Computed values

At the r²SCAN+rVV10//rev-vdW-DF2 level, the surface reaction SiCl2I_ads → SiClI_ads + Cl_ads on NiSi(111), Ni/Si termination (remark: the same calculation in rev-vdW-DF2 missed its lab check) shows a reaction barrier measured from the adsorbed reactant of 0.24 eV.
At the r²SCAN ΔSCF on r²SCAN+rVV10 geometries level, a Cl atom (in ClH2OSi; bonded to Si) of the adsorbed product of the step O-SiHCl2* + H2O → O-SiHCl(OH)* + HCl (earlier: SiHCl3 binds at O-H and loses Cl as HCl) on α-cristobalite SiO2(101) slab with single (Q3) silanols at a coverage of 4.9 nm⁻² (coverage 0.61 per nm²) (remark: not checked against measurements; the product may have lower forms) shows a Cl 2p3/2 binding energy shift relative to Cl bonded to Si in gas-phase SiHCl3 of -0.83 eV, a Cl 2p3/2 CLS in the initial-state approximation, relative to Cl bonded to Si in isolated SiHCl3 molecules of -0.30 eV and a final-state contribution to the Cl 2p3/2 core-level shift relative to Cl bonded to Si in gas-phase SiHCl3 of -0.53 eV.
According to HSE06 on r²SCAN geometries, an O atom (bonded to 2 In and 2 Zn at 1.96 to 2.15 Å) in low-density a-InGaZnO4 model with ρ = 5.53 g·cm⁻³ (defect-free, quenched sample 6) (remark: such values missed their lab check; a learned potential made the glass; the sign means little, as η is near 1) has an oxygen-17 quadrupolar coupling C_Q of -2.79 MHz.
According to ωB97M-V//PBE0-D3(BJ), the gas-phase reaction InMe2(acac) → InMe2 + acac (acac: acetylacetonato) (remark: not checked against measurements) has a BDE_298 of 399.9 kJ mol⁻¹, a Gibbs free energy change of the reaction at 298 K and 1 bar of 339 kJ mol⁻¹, a Gibbs free energy change of the reaction at 500 K and 1 bar of 296 kJ mol⁻¹ and a Gibbs free energy change of the reaction at 700 K and 1 bar of 254 kJ mol⁻¹.